Computed values

Po2Te3 (R-3m)
functional: r2SCAN+rVV10
ω$_{p}$ (E ∥ a): 10.66 eV
plasma frequency ω$_{p}$ along b: 10.66 eV
c-axis plasma frequency: 9.97 eV
free-carrier plasma frequency along the direction where it is highest: 10.66 eV

Hf$_{3}$MgS$_{6}$ (#148)
functional: r2SCAN+rVV10
ω$_{p}$ (E ∥ a): 4.50 eV
plasma frequency ω$_{p}$ along b: 4.50 eV
c-axis plasma frequency: 0.84 eV
free-carrier plasma frequency along the direction where it is highest: 4.50 eV

CN$_{2}$Na$_{7}$ (#166)
functional: DFT (r2SCAN)
ω$_{p}$ (E ∥ a): 5.00 eV
plasma frequency ω$_{p}$ along b: 5.00 eV
c-axis plasma frequency: 0.08 eV
ratio of the second-smallest to the smallest plasma frequency: 16.7

Se$_{4}$Y$_{3}$ (#221)
functional: r2SCAN+rVV10
ω$_{p}$ (E ∥ a): 3.73 eV
plasma frequency ω$_{p}$ along b: 3.73 eV
c-axis plasma frequency: 3.73 eV
free-carrier plasma frequency along the direction where it is highest: 3.73 eV

In5Bi3 (I4/mcm)
functional: r2SCAN+rVV10
ω$_{p}$ (E ∥ a): 4.29 eV
plasma frequency ω$_{p}$ along b: 4.29 eV
c-axis plasma frequency: 3.79 eV
free-carrier plasma frequency along the direction where it is highest: 4.29 eV

HgSb2 (P-3m1)
functional: r2SCAN+rVV10
ω$_{p}$ (E ∥ a): 5.47 eV
plasma frequency ω$_{p}$ along b: 5.47 eV
c-axis plasma frequency: 6.19 eV
free-carrier plasma frequency along the direction where it is highest: 6.19 eV

SbSc$_{3}$Te$_{2}$ (#71)
functional: r2SCAN+rVV10
ω$_{p}$ (E ∥ a): 4.19 eV
plasma frequency ω$_{p}$ along b: 4.63 eV
c-axis plasma frequency: 3.71 eV
free-carrier plasma frequency along the direction where it is highest: 4.63 eV

F$_{3}$Sn (#167)
functional: r2SCAN+rVV10
ω$_{p}$ (E ∥ a): 3.51 eV
plasma frequency ω$_{p}$ along b: 3.51 eV
c-axis plasma frequency: 3.55 eV
free-carrier plasma frequency along the direction where it is highest: 3.55 eV

AuCuHg (#216)
functional: r2SCAN+rVV10
ω$_{p}$ (E ∥ a): 8.24 eV
plasma frequency ω$_{p}$ along b: 8.24 eV
c-axis plasma frequency: 8.24 eV
free-carrier plasma frequency along the direction where it is highest: 8.24 eV

CdIn$_{5}$S$_{8}$ (#216)
functional: r2SCAN+rVV10
ω$_{p}$ (E ∥ a): 2.76 eV
plasma frequency ω$_{p}$ along b: 2.76 eV
c-axis plasma frequency: 2.76 eV
free-carrier plasma frequency along the direction where it is highest: 2.76 eV

YGe2Si (Cmcm)
functional: r2SCAN+rVV10
ω$_{p}$ (E ∥ a): 5.86 eV
plasma frequency ω$_{p}$ along b: 2.87 eV
c-axis plasma frequency: 6.29 eV
free-carrier plasma frequency along the direction where it is highest: 6.29 eV

AlCa$_{2}$GeO$_{6}$ (#225)
functional: r2SCAN+rVV10
ω$_{p}$ (E ∥ a): 2.59 eV
plasma frequency ω$_{p}$ along b: 2.59 eV
c-axis plasma frequency: 2.59 eV
free-carrier plasma frequency along the direction where it is highest: 2.59 eV

TeY (#194)
functional: r2SCAN+rVV10
ω$_{p}$ (E ∥ a): 3.15 eV
plasma frequency ω$_{p}$ along b: 3.15 eV
c-axis plasma frequency: 4.11 eV
free-carrier plasma frequency along the direction where it is highest: 4.11 eV

BaBi$_{4}$O$_{12}$Rb$_{3}$ (#123)
functional: r2SCAN+rVV10
ω$_{p}$ (E ∥ a): 3.00 eV
plasma frequency ω$_{p}$ along b: 3.00 eV
c-axis plasma frequency: 2.56 eV
free-carrier plasma frequency along the direction where it is highest: 3.00 eV

BeHfSi (#194)
functional: r2SCAN+rVV10
ω$_{p}$ (E ∥ a): 2.81 eV
plasma frequency ω$_{p}$ along b: 2.81 eV
c-axis plasma frequency: 2.84 eV
free-carrier plasma frequency along the direction where it is highest: 2.84 eV

K4Pd (Cmcm)
functional: r2SCAN+rVV10
ω$_{p}$ (E ∥ a): 2.96 eV
plasma frequency ω$_{p}$ along b: 2.29 eV
c-axis plasma frequency: 3.63 eV
free-carrier plasma frequency along the direction where it is highest: 3.63 eV

Bi$_{4}$S$_{5}$ (#87)
functional: r2SCAN+rVV10
ω$_{p}$ (E ∥ a): 3.82 eV
plasma frequency ω$_{p}$ along b: 3.82 eV
c-axis plasma frequency: 6.07 eV
free-carrier plasma frequency along the direction where it is highest: 6.07 eV

Th2Te3 (Pnma)
functional: r2SCAN+rVV10
ω$_{p}$ (E ∥ a): 0.94 eV
plasma frequency ω$_{p}$ along b: 1.50 eV
c-axis plasma frequency: 0.93 eV
free-carrier plasma frequency along the direction where it is highest: 1.50 eV

InZn$_{3}$ (#194)
functional: r2SCAN+rVV10
ω$_{p}$ (E ∥ a): 9.42 eV
plasma frequency ω$_{p}$ along b: 9.42 eV
c-axis plasma frequency: 9.92 eV
free-carrier plasma frequency along the direction where it is highest: 9.92 eV

Bi$_{2}$Sb$_{2}$Sn (#156)
functional: r2SCAN+rVV10
ω$_{p}$ (E ∥ a): 3.25 eV
plasma frequency ω$_{p}$ along b: 3.25 eV
c-axis plasma frequency: 2.98 eV
free-carrier plasma frequency along the direction where it is highest: 3.25 eV

Sr2PbSbO6 (P21/c)
functional: r2SCAN+rVV10
ω$_{p}$ (E ∥ a): 2.03 eV
plasma frequency ω$_{p}$ along b: 2.49 eV
c-axis plasma frequency: 2.19 eV
free-carrier plasma frequency along the direction where it is highest: 2.49 eV

NaCaIn4N4 (P2/m)
functional: r2SCAN+rVV10
ω$_{p}$ (E ∥ a): 0.73 eV
plasma frequency ω$_{p}$ along b: 1.18 eV
c-axis plasma frequency: 0.64 eV
free-carrier plasma frequency along the direction where it is highest: 1.18 eV

Sc$_{3}$Se$_{4}$ (#221)
functional: r2SCAN+rVV10
ω$_{p}$ (E ∥ a): 3.52 eV
plasma frequency ω$_{p}$ along b: 3.52 eV
c-axis plasma frequency: 3.52 eV
free-carrier plasma frequency along the direction where it is highest: 3.52 eV

Lu$_{2}$PSe (#141)
functional: r2SCAN+rVV10
ω$_{p}$ (E ∥ a): 5.19 eV
plasma frequency ω$_{p}$ along b: 5.19 eV
c-axis plasma frequency: 4.03 eV
free-carrier plasma frequency along the direction where it is highest: 5.19 eV

F$_{5}$Ge$_{2}$O (#5)
functional: r2SCAN+rVV10
ω$_{p}$ (E ∥ a): 3.64 eV
plasma frequency ω$_{p}$ along b: 3.16 eV
c-axis plasma frequency: 3.45 eV
free-carrier plasma frequency along the direction where it is highest: 4.16 eV